## ordered Cs0.5Rb0.5PbI3 (Pmn2_1)
PBEsol+D3 results
hole conductivity effective mass (directional harmonic mean): 0.772 m0

## SrIn2SnO6 (R3)
r2SCAN+D3(BJ) results
remark: doubtful
hole conductivity effective mass (directional harmonic mean): 3.525 m0